First-principles data

Sr₂InTaO₆ (C2/m, No. 12), conduction-band electrons by HSE06+SOC => 900 K Seebeck coefficient when doped to 1e+18 carriers per cubic centimeter -623 μV K⁻¹, 900 K Seebeck coefficient when doped to 1e+19 carriers per cubic centimeter -426 μV K⁻¹, 900 K Seebeck coefficient when doped to 1e+20 carriers per cubic centimeter -243 μV K⁻¹, 900 K Seebeck coefficient when doped to 1e+21 carriers per cubic centimeter -125 μV K⁻¹
KMo₃S₃ (P6₃/m, No. 176) by r2SCAN+SOC (remark: The undoped crystal's own electrons and holes change the coefficient by 10 μV/K or more up to 10²⁰ per cm³ at 300 K, up to 10²⁰ at 600 K and up to 10²⁰ at 900 K, and the second set's often at heavier doping and lower temperature too. Those values, of which some even have their sign reversed, hang on the overlap, and on giving electrons and holes the same relaxation time. r2SCAN can close a real gap. HSE06 gives these bands no gap) => intrinsic carrier concentration ni at T = 300 K 4.3e+19 cm⁻³, intrinsic carrier concentration ni at T = 600 K 6.6e+19 cm⁻³, intrinsic carrier concentration ni at T = 900 K 9.6e+19 cm⁻³
α-Ga₄GeO₈, at 300 K by r²SCAN => κ_lat 15 W m⁻¹ K⁻¹, monoisotopic lattice thermal conductivity 15 W m⁻¹ K⁻¹, phonon thermal conductivity κph in grains of size 100 nm 8.9 W m⁻¹ K⁻¹, lattice thermal diffusivity αL 5.4 mm²/s, CV/V 2.76 MJ/(m³ K), anharmonic phonon linewidth as a percentage of phonon frequency (weighted by heat capacity) 1.4
Li₃P₇ (P2₁2₁2₁, No. 19) by r²SCAN => averaged Li self-IFC 31 N/m, averaged P self-IFC 188 N/m
Mg₂TiSnO₆ (R3, No. 146), at 600 K by r²SCAN => κph ∥ a 4.8 W m⁻¹ K⁻¹, b-axis lattice thermal conductivity 4.8 W m⁻¹ K⁻¹, lattice thermal conductivity along the c axis 5.1 W m⁻¹ K⁻¹
LaPdGa (Pnma, No. 62) by r²SCAN => SC gap 0.18 meV, relative spread of SC gap values 35 %, London magnetic penetration depth 92 nm, ξ 260 nm, phonon-enhanced Sommerfeld coefficient 5.5 mJ/(K² mol of formula units), N(EF) for both spins 0.49 per eV per atom
La₂Te₂S (Cmc2₁, No. 36), holes in the valence band by HSE06+SOC => 600 K Seebeck coefficient when doped to 1e+18 carriers per cubic centimeter 650 μV K⁻¹, 600 K Seebeck coefficient when doped to 1e+19 carriers per cubic centimeter 452 μV K⁻¹, 600 K Seebeck coefficient when doped to 1e+20 carriers per cubic centimeter 261 μV K⁻¹, 600 K Seebeck coefficient when doped to 1e+21 carriers per cubic centimeter 98 μV K⁻¹
BaSO4-type NaBH₄ by r²SCAN => 1D u_rms(Na) at 0 K 0.080 Å, 1D u_rms(B) at 0 K 0.082 Å, 1D u_rms(H) at 0 K 0.163 Å